bare TiN(100), reaction [C8H17S]* + MoO2Cl2 → Cl* + [C8H17S]MoO2Cl at a full inhibitor layer of 1-octanethiol (bound by OctSH → C8H17S* + ½ H2; 5.6 per nm²), 1.78 nm² cell, gas at 10 Pa by transition-state theory on r2SCAN+rVV10 (remark: not checked against measurements; from a constrained structure, not a true saddle; its electronic state is in doubt; the top is only an upper limit; the top may be a constrained point on the way into the layer; with estimated vibrations) -> log10 of the frequency factor for reaction of the adsorbed molecule in s⁻¹ at 400 °C 12.2
bare amorphous HfO2 substrate, (1-ethyl-1,4-cyclohexadiene)(ethylbenzene)ruthenium adsorbed, 1.19 nm² supercell by transition-state theory on r2SCAN+rVV10 (remark: one patch of a glass that a learned potential made) -> molecular desorption activation energy from the local Arrhenius slope at 250 °C 1.63 eV, log10 A (s⁻¹), molecular desorption, 250 °C 18.6, log10 of the first-order rate constant for molecular desorption in s⁻¹ at 150 °C -0.9, log10 of the first-order rate constant for molecular desorption in s⁻¹ at 250 °C 2.9, log10 of the first-order rate constant for molecular desorption in s⁻¹ at 350 °C 5.4, log10 of the first-order rate constant for molecular desorption in s⁻¹ at 450 °C 7.2
SiO2 (amorphous, 4.1 surface F per nm²), methoxo(methyl)bis(methylcyclopentadienyl)hafnium adsorbed, 1.45 nm² supercell by r2SCAN+rVV10 (remark: one patch of a glass that a learned potential made; the adsorbed molecule has a nearly broken bond; the slab has a lower form) -> change in the surface-normal dipole moment per cell on adsorption, positive if its positive end is on the vacuum side 0.77 e Å, zero-point vibrational energy correction to E_ads 0.14 eV, harmonic adsorption entropy at 250 °C and 1 bar -261 J/(mol K)
clean (110) surface of tungsten, reaction [C4H10Si]H* + HfCl4 → [C4H10Si]HfCl3* + HCl at a full inhibitor layer of butylsilane (bound by SiH3(nBu) → SiC4H11* + ½ H2; 4.7 per nm²), less one molecule per cell,, 1.48 nm² supercell by optB88-vdW//r2SCAN+rVV10 (remark: not checked against measurements; the reference layer relaxed to a lower form; the top may be a constrained point on the way into the layer) -> apparent activation energy relative to the separated reactants -0.28 eV
clean (0001) surface of ruthenium, reaction Hf(NMe2)4 → Hf(NMe2)3* + NMe2* (Hf(NMe2)4 = tetrakis(dimethylamido)hafnium) at a full inhibitor layer of phenol (bound by phenol → C6H5O* + ½ H2; 2.5 per nm²), lateral cell area 1.57 nm², under 10 Pa of gas by transition-state theory on optB88-vdW//r2SCAN+rVV10 (remark: not checked against measurements; from a constrained structure, not a true saddle; the inhibitors move aside, over an unknown barrier; with estimated vibrations) -> log10 of the net turnover frequency in s⁻¹ at 150 °C, neglecting competing reactions -13.4, log10 of the net turnover frequency in s⁻¹ at 250 °C, neglecting competing reactions -12.1, log10 of the net turnover frequency in s⁻¹ at 350 °C, neglecting competing reactions -11.2